Calculations on the hexagonal TiN (11-20) surface (P-6m2, No. 187) (10.1 Å film) with DFT-PBEsol yield a γ$_{surf}$ of 2.56 J/m².

With MACE-MPA-0 (machine-learned potential), we obtain for the (010) surface of Cd2SnO4 (Pbam) (10.1 Å film) a γ$_{surf}$ of 0.80 J/m².

With DFT-PBE, we obtain for the (10-10) surface of delafossite CuRhO2 (R-3m) (3.5 Å film) a work function Φ of 5.36 eV.

With PET-MAD-S 1.6+D3(BJ) (machine-learned potential), we obtain for a sheet of PbTiCl6 (R3) (1 layer) a formation energy of -1.64 eV per atom.

With revPBE, we obtain for the monoclinic GeSi$_{3}$ (001) surface (P2/m, No. 10) (20.1 Å film, hydrogen-capped) (remark: doubtful) a surface formation energy with respect to the bulk and H$_{2}$ molecules of 0.257 J/m².

Calculations on tetragonal CdZnO$_{2}$ (P-4m2, No. 115) with MACE-MPA-0 (machine-learned potential) yield a C44 of 38.21 GPa, a ν$_{VRH}$ of 0.387, a speed of sound (longitudinal, polycrystalline) of 4.907 km s⁻¹, an isotropic aggregate V$_{S}$ of 2.110 km s⁻¹ and a Θ$_{D}$ (elastic) of 290.9 K.

Calculations on orthorhombic RbCd$_{3}$HgAs$_{3}$ (Pmm2, No. 25) with LAK (remark: doubtful: it includes the strain energy of another functional's geometry) yield an excess enthalpy over a mechanical mixture of P4/mmm RbHg$_{4}$As$_{3}$ and P4/mmm RbCd$_{4}$As$_{3}$ of 12.46 meV/atom.

Calculations on a neutral Co vacancy in inverse Heusler Mn2CoSi (F-43m) (32-atom cell, from the pure elements) with MACE-MPA-0 (machine-learned potential) yield a defect formation energy of 1.41 eV.

Calculations on the orthorhombic TaW$_{2}$Si$_{6}$ (001) surface (Fmmm, No. 69) (6.9 Å film) with DFT-PBE yield a density of states N(E) averaged over approximately E$_{F}$ ± 0.2 eV of 0.552 states/eV per atom.

Calculations on the orthorhombic ZrPtGe$_{2}$ (100) surface (Pmn2$_{1}$, No. 31) (6.1 Å film) with DFT-PBEsol yield a mean nearest-neighbour distance of 2.627 angstrom, a film thickness t from the outermost nuclear positions of 4.490 angstrom and a minimum interatomic distance of 2.525 angstrom.

With DFT-PBE, we obtain for trigonal Cu$_{7}$Au$_{2}$Zn$_{3}$ (P321, No. 150) a calculated band gap of 0.00 eV.

With DFT-PBE, we obtain for the neutral point defect V$_{\mathrm{Ga}}$ (site 4 of 6) in trigonal Ga$_{2}$NP (P3m1, No. 156) (36-atom cell) a maximum atomic displacement in the host lattice of 0.441 angstrom.

Calculations on the tetragonal Sr$_{4}$As$_{2}$O (100) surface (I4/mmm, No. 139) (9.7 Å film) with HSE06@PBE yield a calculated direct band gap of 1.052 eV.

Calculations on the monoclinic Hf$_{4}$TiC$_{5}$ (100) surface (C2/m, No. 12) (13.9 Å film) with DFT-PBE (remark: doubtful: it includes the strain energy of another functional's geometry) yield a γ$_{surf}$ of 4.11 J/m².

With DFT-PBE, we obtain for the point defect Li$_{\mathrm{Cu}}$ in lautite (CuAsS) (Pnma, No. 62) (1 in 8) a cell length a of 11.46 angstrom, a lattice parameter b of 3.835 angstrom, a c-axis lattice parameter of 5.495 angstrom, a ⟨d$_{NN}$⟩ (dopant site, 4-fold coordination) of 2.446 angstrom and a change in average atomic volume of 1.120 %.

Calculations on cubic Ti$_{8}$Mn$_{4}$BeOs$_{3}$ (Pm-3m, No. 221) with DFT-PBEsol (remark: doubtful: it includes the strain energy of another functional's geometry) yield a formation energy of -0.41 eV per atom.

Calculations on the rhombohedral Mg$_{5}$S$_{4}$Se (11-20) surface (R3m, No. 160) (8.1 Å film) with hybrid DFT (HSE06) yield a calculated band gap of 4.05 eV.

With HSE06@PBE, we obtain for the (11-20) surface of B2NP (P3m1) (4.3 Å film) an electron affinity χ of 4.87 eV.

Calculations on the cubic Ba$_{2}$AgSb (110) surface (Fm-3m, No. 225) (14.8 Å film) with HSE06@PBE yield an electron affinity χ of 2.49 eV.

With DFT-PBEsol, we obtain for tetragonal WSnSi$_{2}$O$_{8}$ (I-4m2, No. 119) a cell length a of 6.590 angstrom, a c-axis lattice parameter of 5.961 angstrom, a ρ of 6.245 g/cc, a mean nearest-neighbour distance of 1.719 angstrom and an avg. distance from W to its 8 NNs of 2.113 angstrom.

With DFT-PBEsol, we obtain for the neutral point defect V$_{\mathrm{Ga}}$ in hexagonal InGaO$_{3}$ (P6$_{3}$/mmc, No. 194) (30-atom cell, from the pure elements) a defect formation energy of 9.66 eV.

With PBE+D3(BJ), we obtain for trigonal Al$_{4}$Se$_{3}$S (P3m1, No. 156) a calculated maximum bandgap in the neighbourhood of the Fermi energy of 1.221 eV and a calculated energy separation between the highest filled and lowest empty states of 1.221 eV.

With DFT-PBE, we obtain for a (110)-oriented film of FePt (about 11 Å thick ({100} on the underlying cubic axes)) (remark: doubtful) a spin polarisation of the electronic states near the Fermi level of -43.86 %.

With DFT-PBEsol, we obtain for the orthorhombic CrCoCu (110) surface (Imm2, No. 44) (10.1 Å film) (remark: doubtful) a work function Φ of 5.17 eV.